Simulation summary

## CdZnO2 (space group P3m1), aluminum dopant on a zinc site, 1 of 9 replaced
GGA-PBEsol results
lattice constant a: 3.362 Å
lattice constant c: 5.664 Å
mean distance from the doped site to its 4 nearest neighbours: 1.818 Å
change in volume per atom: -0.538 %

## SnSi2 (space group I-4m2), As substituting for Si (next to 4 Si), 12.5% As
GGA-PBE results
lattice constant a: 4.207 Å
lattice constant c: 17.43 Å
mean distance from the doped site to its 4 nearest neighbours: 2.525 Å
change in volume per atom: 2.131 %

## Y2Ni2SiTe (space group R3m)
LDA results
lattice constant a: 4.286 Å
lattice constant c: 21.30 Å

## PdNi2 (space group P-3m1)
GGA-PBEsol results
lattice constant a: 2.598 Å
lattice constant c: 6.158 Å

## CuS2 (space group Pa-3), Se substituting for S, 12.5% Se
r²SCAN results
lattice constant a: 5.832 Å
mean distance from the doped site to its nearest neighbour: 2.167 Å
change in volume per atom: 2.498 %

## SnCSi6 (space group P-42m)
GGA-PBE results
lattice constant a: 5.382 Å
lattice constant c: 5.262 Å

## NiIn2 (space group I4/mcm)
GGA-PBE results
lattice constant a: 6.469 Å
lattice constant c: 5.480 Å
density: 8.351 g/cm³
mean distance to the nearest neighbour: 2.751 Å
mean distance from Ni to its 10 nearest neighbours: 2.753 Å

## VW (space group Cmmm), titanium dopant on a vanadium site, Ti doping level: 12.5%
GGA-PBE results
lattice constant a: 3.115 Å
lattice constant b: 4.464 Å
lattice constant c: 4.315 Å
mean distance from the doped site to its 8 nearest neighbours: 2.718 Å
change in volume per atom: 1.097 %

## NiCuAl (space group Imm2)
GGA-PBE results
lattice constant a: 2.747 Å
lattice constant b: 3.302 Å
lattice constant c: 8.066 Å

## Al4TeSeS2 (space group P3m1)
r2SCAN+D3(BJ) results
lattice constant a: 3.738 Å
lattice constant c: 16.35 Å

## Nb2SiC (space group P4/mmm)
GGA-PBE results
lattice constant a: 3.422 Å
lattice constant c: 4.850 Å
density: 6.606 g/cm³
mean distance to the nearest neighbour: 2.420 Å
shortest distance between two atoms: 2.420 Å

## ScInN2 (space group P3m1)
GGA-PBEsol results
lattice constant a: 3.531 Å
lattice constant c: 5.444 Å
density: 5.303 g/cm³
mean distance to the nearest neighbour: 2.107 Å
shortest distance between two atoms: 2.091 Å

## Sr2CuO4 (space group I4/mmm)
GGA-PBE results
lattice constant a: 3.908 Å
lattice constant c: 12.38 Å
density: 5.321 g/cm³
mean distance to the nearest neighbour: 2.108 Å
shortest distance between two atoms: 1.948 Å
lab value: a = 3.795, c = 12.507 Å (oxygen content 4-δ)

## NiSb3 (space group Im-3)
GGA-PBE results
lattice constant a: 9.255 Å

## PbCdTe2 (space group R-3m)
GGA-PBEsol results
lattice constant a: 4.397 Å
lattice constant c: 21.39 Å
density: 7.997 g/cm³
mean distance to the nearest neighbour: 3.057 Å
shortest distance between two atoms: 3.010 Å

## RuNi7Si4 (space group C2/m)
GGA-PBEsol results
lattice constant a: 11.87 Å
lattice constant b: 3.755 Å
lattice constant c: 6.920 Å
density: 7.888 g/cm³
mean distance to the nearest neighbour: 2.325 Å
β of the conventional cell: 121.5 °